Calculated properties

Compound & Symmetry & Method & Result \\
\hline
cubic OsKO$_{3}$ & - & r2SCAN & maximum on-site magnetic moment 0.98 μ_B; μ_0M_s 0.00 T \\
Ba5SrFe4Ga2Si3O21 & P2 & r2SCAN+U & maximum on-site magnetic moment 3.70 μ_B; μ_0M_s 0.00 T; energy by which FM order is favored over the best competing order -117 meV per magnetic atom \\
monoclinic Cu$_{4}$Sr$_{3}$O$_{8}$ & P2$_{1}$/c & r2SCAN+U & maximum on-site magnetic moment 0.64 μ_B; μ_0M_s 0.00 T; energy by which FM order is favored over the best competing order -13 meV per magnetic atom \\
cubic Al$_{15}$Co$_{17}$ & Fm$\bar{3}$m & r2SCAN & maximum on-site magnetic moment 2.23 μ_B; μ_0M_s 0.00 T; magnitude of the spin polarization at the Fermi level 0.00 %; energy by which FM order is favored over the best competing order -4 meV per magnetic atom \\